Calculations on Al6Mg5O14 in R3, #146 with DFT (r2SCAN) yield a bulk modulus of 173 GPa. With r2SCAN+rVV10, we obtain for Ru2TiGe in Fm-3m a volume of 13.7 Å³/atom. With hybrid DFT (HSE06), we obtain for Sn2CuSbTe3Se in R3m, #160 a calculated band gap of 0.31 eV. Calculations on Ag4PtSr in P-6m2, #187 with DFT (PBEsol) yield a shear modulus of 39 GPa and a Young's modulus of 103 GPa. Calculations on In3Se4 in R-3m, #166 with DFT (r2SCAN) yield a formation energy of -0.65 eV/atom. Calculations on Sn3Mn4Ca4Sb in P4mm, #99 with DFT (r2SCAN) yield a volume of 25.0 Å³/atom. With r2SCAN+rVV10, we obtain for the (112) surface plane of Sn2Ba3O5S2 in P4/mmm, #123 a surface energy of 1.28 J/m2. Calculations on the (110) surface plane of PbAs2Te4 in C2/m, #12 with r2SCAN+rVV10 (remark: perhaps lowered by a distortion) yield a surface energy of 0.31 J/m2. With hybrid DFT (HSE06), we obtain for Ni2MgBaO6 in R-3, #148 (temperature: 300) a lattice thermal conductivity in its best direction at 300 K by the Boltzmann equation in HSE06 of 25.02 W/(m K), a mean lattice thermal conductivity with one isotope of each element at 300 K by the Boltzmann equation in HSE06 of 20.23 W/(m K), a share of the heat-carrying phonons' scattering that is by four-phonon collisions at 300 K by the Boltzmann equation in HSE06 of 4.6 %, a free path beyond which half of the heat is carried at 300 K by the Boltzmann equation in HSE06 of 30.5 nm, a lattice thermal conductivity along a at 300 K by the Boltzmann equation in HSE06 of 25.02 W/(m K) and a lattice thermal conductivity along b at 300 K by the Boltzmann equation in HSE06 of 25.02 W/(m K). Calculations on Ta2ZrC3 in Immm, #71 with DFT (r2SCAN) yield a magnetic moment of 0.00 μB/atom. Calculations on orthorhombic Mo3Sc2O12 with an optimally tuned hybrid (PBE-based, with a spin-orbit correction) yield a calculated excess of the least direct gap over the band gap, by the optimally tuned hybrid of 0.10 eV. With DFT (r2SCAN), we obtain for BaPt4Sn6P6 in R-3 a formation energy of -0.64 eV/atom. Calculations on Mg6GeO8 in Fm-3m, #225 (temperature: 300) with hybrid DFT (HSE06) yield a lattice thermal conductivity in its best direction at 300 K by the Boltzmann equation in HSE06 of 13.77 W/(m K), a mean lattice thermal conductivity with one isotope of each element at 300 K by the Boltzmann equation in HSE06 of 14.13 W/(m K), a share of the heat-carrying phonons' scattering that is by four-phonon collisions at 300 K by the Boltzmann equation in HSE06 of 3.5 %, a free path beyond which half of the heat is carried at 300 K by the Boltzmann equation in HSE06 of 48.8 nm, a lattice thermal conductivity along a at 300 K by the Boltzmann equation in HSE06 of 13.77 W/(m K) and a lattice thermal conductivity along b at 300 K by the Boltzmann equation in HSE06 of 13.77 W/(m K). With DFT (r2SCAN), we obtain for BiSnRb in P63mc, #186 a volume of 41.2 Å³/atom. Calculations on As2Te2Se in R-3m, #166 with HSE06+D3 yield a formation energy of -0.01 eV/atom. Calculations on the (140) surface plane of TlGeTe2 in Pbam, #55 with r2SCAN+rVV10 (remark: may be polar) yield a surface energy of 0.28 J/m2.